{"compound": "I-42m Ag2ZnSnS4(001) on Fm-3m NaH(100)", "method": "r2SCAN+rVV10 with HSE06 band edges", "hole barrier from Ag2ZnSnS4 into NaH [eV]": 0.99, "electron barrier from NaH into Ag2ZnSnS4 [eV]": -2.58}
{"compound": "orthorhombic FeP2(010)/orthorhombic Si2N2O(110)", "method": "r2SCAN+rVV10 with HSE06 band edges", "hole barrier from FeP2 into Si2N2O [eV]": 1.37, "electron barrier from Si2N2O into FeP2 [eV]": -3.67}
{"compound": "Si(110) with an Au overlayer", "method": "r2SCAN", "interfacial energy [J m⁻²]": 0.48}
{"compound": "Pm-3n Nb3Te(100) on Im-3m Ta(100)", "method": "r2SCAN+rVV10", "work of separation [J m⁻²]": 4.15, "smallest cross-interface atomic separation [Å]": 2.54, "contact potential [eV]": -0.14}
{"compound": "In0.3125Ga0.6875As0.375Sb0.625–InAs heterointerface on a (001) InAs substrate", "method": "HSE06 + SOC", "electron barrier from In0.3125Ga0.6875As0.375Sb0.625 into InAs [eV]": -0.449, "hole barrier from In0.3125Ga0.6875As0.375Sb0.625 into InAs [eV]": 0.440, "calculated energy gap of In0.3125Ga0.6875As0.375Sb0.625 [eV]": 0.308, "calculated energy gap of InAs [eV]": 0.300}
{"compound": "In2AsP(110) with a Mo overlayer", "method": "r2SCAN with HSE06 band edges", "remark": "this method failed a lab check: a barrier's change between two contacts on one III–V crystal; this method failed a lab check: a barrier's change between two nitrides or other such compounds on Si or Ge", "barrier height Φ_Bn [eV]": -0.16, "barrier height Φ_Bp [eV]": 0.91}
{"compound": "a-Hf0.9Si0.1O2/Si interface", "method": "r2SCAN with hybrid band edges", "remark": "a learned potential made the glass; this method failed its lab check", "electron injection barrier [eV]": 1.473, "hole injection barrier [eV]": 3.889}
{"compound": "body-centered tetragonal In(101) on orthorhombic Ta3N5(110)", "method": "r2SCAN+rVV10", "smallest cross-interface atomic separation [Å]": 2.26, "interface dipole potential step ΔV [eV]": -0.25}
{"compound": "wurtz-stannite Cu2MgSiS4(010) with a monoclinic TaTe2(20-1) overlayer", "method": "r2SCAN+rVV10 with HSE06 band edges", "remark": "this method failed a lab check: a barrier's change between two metals on one substrate", "barrier height Φ_Bn [eV]": 2.33, "barrier height Φ_Bp [eV]": 0.78}
{"compound": "Pm-3m YPd3(100) on Pm-3m NbO(100)", "method": "r2SCAN+rVV10", "work of separation [J m⁻²]": 4.42, "smallest cross-interface atomic separation [Å]": 2.35, "contact potential [eV]": 1.44}
{"compound": "tetragonal Ta2Si(101) on monoclinic InTaO4(010)", "method": "r2SCAN+rVV10", "remark": "this method failed a lab check: work of separation", "work of separation [J m⁻²]": 2.19}
{"compound": "BP(110) with a Be overlayer", "method": "r2SCAN with HSE06 band edges", "remark": "this method failed a lab check: a barrier's change between two contacts on one III–V crystal; this method failed a lab check: a barrier's change between two nitrides or other such compounds on Si or Ge", "barrier height Φ_Bn [eV]": 1.42, "barrier height Φ_Bp [eV]": 0.53}
{"compound": "B2 PrMg(111) on monoclinic NbSb2(10-1)", "method": "r2SCAN+rVV10", "work of separation [J m⁻²]": 2.35, "smallest cross-interface atomic separation [Å]": 2.94, "contact potential [eV]": -2.37}
{"compound": "I4/mmm Sr4As2O(001) on I-42d MgGeAs2(110)", "method": "r2SCAN+rVV10 with HSE06 band edges", "hole barrier from Sr4As2O into MgGeAs2 [eV]": 0.10, "electron barrier from MgGeAs2 into Sr4As2O [eV]": 0.34}
{"compound": "sulfur substituted for arsenic or phosphorus at the interface between In0.5Al0.5As and the InP(001) substrate", "system": "impurity sheet density 0.72×10¹⁴ cm⁻²", "method": "r2SCAN", "energy of segregation to the interface from within InP [eV]": 0.01, "energy of segregation to the interface from within In0.5Al0.5As [eV]": -0.07}
{"compound": "tellurium impurity on the Si site at an abrupt Si(001)/SiO2 interface", "system": "impurity sheet density 1.69×10¹⁴ cm⁻²", "method": "r2SCAN", "remark": "another sort of site lies lower; energies inside the oxide are probably several eV too high; a lone dopant may differ; an idealized interface; this method failed its lab check", "energy on the substitutional site in the interior of Si relative to the main interface site [eV]": 0.29, "E(Si site, 6th atomic layer of Si) − E(main interface site) [eV]": 0.28, "energy at the substitutional site in the third Si atomic layer relative to the main interface site [eV]": 0.00, "energy change on moving the impurity from the main interface site to a substitutional site in the second atomic layer of Si [eV]": 0.04, "energy on the substitutional site in the first atomic layer of Si relative to the main interface site [eV]": 3.05, "interfacial substitutional (O site) energy offset from the main interface site [eV]": -0.64}